{"compound": "Cl-doped amorphous Ga-Zn-O (one Cl_O, Ga:Zn = 5:1)", "method": "HISS", "remark": "a learned potential made the glass; not checked against measurements; a lower hop is often missed; one hop doesn't show how mobile it is", "standard deviation over sites of the lowest single-hop barrier for Cl migration, charge +1 [eV]": 0.97}
{"compound": "vacant O site in amorphous In–Si oxide (In:Si = 14:1)", "method": "HISS", "remark": "a learned potential made the glass; not checked against measurements", "standard deviation over sites of the lowest single-hop vacancy migration barrier, charge +2 [eV]": 0.51}